DFT results

Crystal & Case & Functional & Remark & E$_{ads}$ of the molecule (negative = bound) [eV] \\
\hline
amorphous SiO$_{2}$ with a methylated surface, used as a model of SiOCH, having 2.8 Si-CH$_{3}$ and 1.4 OH per square nanometer & triisobutylaluminium adsorbed on a full inhibitor layer of (dimethylamino)trimethylsilane (bound by SiMe3(NMe2) + H* → SiC3H9* + C2H7N; 0.7 per nm²), in-plane cell area 1.45 nm² & HSE06-D3(BJ)//r²SCAN+rVV10 & not checked against measurements; one patch of a glass that a learned potential made; the slab may have a lower form & -0.98 \\
bare (100) face of TiN & tricarbonyl(trimethylenemethane)ruthenium adsorbed on a full inhibitor layer of diethyl sulfide (bound by Et2S → C2H5S* + C2H5*; 2.2 per nm²), in-plane cell area 1.78 nm² & rev-vdW-DF2//r²SCAN+rVV10 & not checked against measurements; its electronic state is in doubt & -0.78 \\